r2SCAN+U run on Ca2CoO5Pd (space group No. 36) finished: shear elastic modulus = 49.8 GPa, modulus of elasticity in tension = 131 GPa, ν = 0.32, mass density = 5.18 g/cm3, bulk modulus of elasticity = 108 GPa, universal elastic anisotropy index = 2.5
r2SCAN+rVV10 run on S4Sn3 (space group No. 12) finished: shear elastic modulus = 21.1 GPa, modulus of elasticity in tension = 53.8 GPa, ν = 0.27, mass density = 4.75 g/cm3, bulk modulus of elasticity = 34.0 GPa, universal elastic anisotropy index = 1.5
r²SCAN run on As2MnNb6 (space group No. 189) finished: shear elastic modulus = 84.2 GPa, modulus of elasticity in tension = 219 GPa, ν = 0.30, mass density = 8.45 g/cm3, bulk modulus of elasticity = 180 GPa, universal elastic anisotropy index = 0.03
r²SCAN run on tetragonal Si3V5 finished: shear elastic modulus = 130 GPa, modulus of elasticity in tension = 324 GPa, ν = 0.24, mass density = 5.48 g/cm3, bulk modulus of elasticity = 208 GPa, universal elastic anisotropy index = 0.13 [experimental value: shear modulus = 101 GPa, Young's modulus = 257 GPa (D8m), Poisson's ratio = 0.271, density = 5.32 g/cm³]
r²SCAN run on Ba7Cu3H17 (space group No. 159) finished: shear elastic modulus = 16.4 GPa, modulus of elasticity in tension = 42.1 GPa, ν = 0.28, mass density = 4.34 g/cm3, bulk modulus of elasticity = 32.0 GPa, universal elastic anisotropy index = 0.12
r²SCAN run on EuNi5As3 (space group Cmcm) finished: shear elastic modulus = 56.2 GPa, modulus of elasticity in tension = 148 GPa, ν = 0.32, mass density = 8.44 g/cm3, bulk modulus of elasticity = 138 GPa, universal elastic anisotropy index = 0.38
r²SCAN run on AgAl3Ba (space group No. 107) finished: shear elastic modulus = 34.2 GPa, modulus of elasticity in tension = 85.4 GPa, ν = 0.25, mass density = 4.61 g/cm3, bulk modulus of elasticity = 56.7 GPa, universal elastic anisotropy index = 0.65
r2SCAN+rVV10 run on C2H2BrN3Zn (space group No. 14) finished: shear elastic modulus = 5.8 GPa, modulus of elasticity in tension = 15.5 GPa, ν = 0.33, mass density = 2.69 g/cm3, bulk modulus of elasticity = 14.5 GPa, universal elastic anisotropy index = 2.2
r2SCAN+U run on CaFe3O13P3 (space group No. 11) finished: shear elastic modulus = 48.9 GPa, modulus of elasticity in tension = 127 GPa, ν = 0.29, mass density = 3.52 g/cm3, bulk modulus of elasticity = 98.8 GPa, universal elastic anisotropy index = 0.68
r²SCAN run on Sc3O (space group R-3c) finished: shear elastic modulus = 42.6 GPa, modulus of elasticity in tension = 111 GPa, ν = 0.30, mass density = 3.54 g/cm3, bulk modulus of elasticity = 92.8 GPa, universal elastic anisotropy index = 0.64
r²SCAN run on La10Sb3Si3 (space group No. 189) finished: shear elastic modulus = 28.6 GPa, modulus of elasticity in tension = 72.6 GPa, ν = 0.27, mass density = 6.00 g/cm3, bulk modulus of elasticity = 51.7 GPa, universal elastic anisotropy index = 0.07
r²SCAN run on GaMg2Rh5Si2 (space group No. 127) finished: shear elastic modulus = 62.8 GPa, modulus of elasticity in tension = 168 GPa, ν = 0.34, mass density = 7.87 g/cm3, bulk modulus of elasticity = 173 GPa, universal elastic anisotropy index = 0.95
r2SCAN+rVV10 run on I5K4Tl (space group No. 87) finished: shear elastic modulus = 7.0 GPa, modulus of elasticity in tension = 18.1 GPa, ν = 0.30, mass density = 3.86 g/cm3, bulk modulus of elasticity = 14.9 GPa, universal elastic anisotropy index = 4.1
r²SCAN run on Mg3Ni2Rh (space group No. 164) finished: shear elastic modulus = 63.3 GPa, modulus of elasticity in tension = 159 GPa, ν = 0.26, mass density = 5.80 g/cm3, bulk modulus of elasticity = 109 GPa, universal elastic anisotropy index = 0.44
r2SCAN+U run on B12Na2Ni2O21 (space group No. 15) finished: shear elastic modulus = 44.4 GPa, modulus of elasticity in tension = 108 GPa, ν = 0.21, mass density = 2.88 g/cm3, bulk modulus of elasticity = 61.2 GPa, universal elastic anisotropy index = 1.4
r2SCAN+rVV10 run on CaSbSc (space group No. 129) finished: shear elastic modulus = 35.9 GPa, modulus of elasticity in tension = 88.1 GPa, ν = 0.23, mass density = 4.24 g/cm3, bulk modulus of elasticity = 53.5 GPa, universal elastic anisotropy index = 0.19